First-principles data

4H-SiC, carbon-on-silicon antisite defect adjacent to a nitrogen dopant on a carbon site, 4H polytype, charge 0, spin 1/2, on the hexagonal site of C and the quasi-cubic site of Si, about Cs symmetry, nucleus: Si with 4 C at 1.88 to 1.94 Å, 3.05 Å from the atom with the most spin, mean of 2 alike; r²SCAN on HSE06 geometries; Voronoi spin population of the atom 0.016 electrons
Li and Ga co-doped wurtzite ZnO (16.7% and 16.7% of cation sites, respectively), σ = 0, Zn32Li8Ga8O48 SQS (one configuration), lowest path found for P reversal of 48 f.u., no constraint on the path; HSE06 on r²SCAN+rVV10 geometries; calculated Eg (at the transition state) 2.36 eV
Ge–O bond breaking by HF(aq) in the oxide of SiGe modeled as a Ge(OH)3-OSiH3 cluster, 1 explicit waters beyond the reactants, c(etchant) = 1 mol/L, associative; DLPNO-CCSD(T)/CBS//B3LYP-D4 plus ωB97M-V/SMD solvation (remark: this method missed its lab check); Gibbs free energy of activation ΔG‡ at 25 °C for the greatest climb from the reactants or any previously reached minimum 60.1 kJ/mol; base-10 logarithm of the per-bond Eyring rate in s⁻¹ at 25 °C and an etchant concentration of 1 mol L⁻¹ 2.3
fluorinated (-111) surface of monoclinic HfO2 with 18.3 fluorine atoms per square nanometer, one impact of a neutral 75 eV Ar atom, normal-incidence trajectory aimed 0.1 Å off the highest atom (F), 0.08 Å from F at height 1.8 Å above the top and 0.69 Å from top-level Hf, slab at 0 K; RPBE molecular dynamics (remark: not checked against measurements; the slab relaxed to another structure in this functional; one trajectory, not a mean); number of original slab bonds still broken between the remaining atoms after relaxation 28; count of newly formed bonds among the remaining slab atoms after relaxation 14
Cu (space group Fm-3m), ordered alloy with Al on 1 of 16 Cu sites, neutral Cu15Al cell of symmetry Im-3m, in tension along [110], other stresses relaxed; DFT (PBEsol) (remark: not checked against measurements; earlier instabilities weren't tested); tensile σ_ideal (first true-stress peak) 5.23 GPa; nominal tensile strain at the stress maximum 7.5 %; change in ideal tensile strength relative to the pure host -7.8 %
O vacancy near the interface of ZrO2/SiO2 on the Si(001) substrate, amorphous SiO2 at its second interface with ZrO2 (interface 3), 0.8 Å into the SiO2, site with 1 bonds to Si and 2 to Zr; HISS (remark: one site in one model; one charge is only metastable; a nearby site is lower; a lower state of another sort isn't counted; the same calculation in HSE06 missed its lab check); thermodynamic transition level ε(0/-1) relative to the Si valence band maximum 1.57 eV
hydroxylated monoclinic ZrO2(-111), with 4.5 bridging OH per nm², Si atom (bonded to H and 3 N) of intact adsorbed SiH(NMe2)3, coverage 0.75 per nm²; r²SCAN ΔSCF on r²SCAN+rVV10 geometries (remark: not checked against measurements; a bond of the surface opens); Si 2p3/2 CLS vs. Si bonded to H and 3 N in gas-phase SiH(NMe2)3 0.27 eV; initial-state part of the Si 2p3/2 shift (relative to Si bonded to H and 3 N in gaseous SiH(NMe2)3) 1.43 eV; final-state (screening) part of the Si 2p3/2 shift (relative to Si bonded to H and 3 N in gaseous SiH(NMe2)3) -1.16 eV
tetragonal PbTiO3 (space group P4mm), bromine dopant on an oxygen site, Wyckoff 1b site, 1-fold coordinated by Ti, mean neighbour distance 1.76 Å; r²SCAN with HSE06 band edges (remark: a further charge may be stable; this method missed its lab check); upper limit of the stable charge-state range 1 e; minimum stable charge state 0.00 e
the reaction SiHCl3* → SiHCl2* + Cl* on Si-terminated CoSi2(111) precovered with 3.4 (EtCp) per nm², 1.49 nm² cell; harmonic transition-state theory on RPBE//rev-vdW-DF2 (remark: the layer has a lower arrangement that the search missed; the barrier may be too high, as the path starts above the reactants' lowest state; the barrier may be too low, as DFT didn't follow the whole path; the reactant is unbound in this method, so this means little); log10 k_fwd (s⁻¹) at 200 °C -7.0; log10 k_fwd (s⁻¹) at 300 °C -3.5; log10 k_fwd (s⁻¹) at 400 °C -1.1
amorphous-Al2O3/β-Ga2O3(-201) stack, Al atom (bonded to 4 O at 1.78 to 1.86 Å; 1.7 Å from the defect's centre; 3.0 Å into the amorphous Al2O3 from the interface) at an O vacancy (charge +2; 1.9 Å into the amorphous Al2O3 from the interface) in a stack; PBEsol ΔSCF on HSE06 geometries (remark: atoms' shifts narrowly missed their lab check; one small model of the interface; the glass has partly ordered; the frozen core made Al's shifts 12% off in test molecules); EB − ⟨EB⟩ for Al 2p (average taken inside the amorphous Al2O3 without the defect) 1.06 eV; initial-state contribution to the Al 2p core-level shift relative to the mean line position inside defect-free amorphous Al2O3 1.06 eV; core-hole relaxation contribution to the Al 2p chemical shift vs. the defect-free a-Al2O3 interior average 0.00 eV
m-Hf0.5Zr0.5O2 (-111) slab in vacuum (P21/c, 6 cation layers), Hf and Zr in alternate planes, bare, doped with 1 La for Hf and 1 F for O per 44 Å² cell, dopants in the second cation layer; r²SCAN+rVV10 (remark: not checked against measurements; the k-mesh can miss a band edge); ionization energy of the surface near the dopants 7.07 eV; E_vac − E_VBM at the far surface 6.60 eV; electron affinity Eea of the film face nearer the dopant atoms 3.34 eV; far-side electron affinity 2.87 eV; calculated Eg (counting any surface states) 3.73 eV
gaseous MoO2H(iPr-amd), name: (N,N'-diisopropylacetamidinato)hydridodioxomolybdenum; G0W0@ωB97X-D3(BJ)//ωB97X-D3(BJ) (remark: not checked against measurements); binding energy of occupied level 25 counted down from the HOMO, degenerate levels counted once 22.6 eV; binding energy of occupied level 26 counted down from the HOMO, degenerate levels counted once 24.0 eV; binding energy of occupied level 27 counted down from the HOMO, degenerate levels counted once 24.3 eV; binding energy of occupied level 28 counted down from the HOMO, degenerate levels counted once 25.5 eV; binding energy of occupied level 29 counted down from the HOMO, degenerate levels counted once 27.0 eV; binding energy of occupied level 30 counted down from the HOMO, degenerate levels counted once 27.5 eV